Computed values

Ge3C5 (P-43m, cubic) was studied in GFN1-xTB (tight binding), where its bulk modulus K equals 215 GPa. Within EAM (force field), Ti2WAl9 (P4/mmm, tetragonal) is found to have a bulk modulus K of 76 GPa.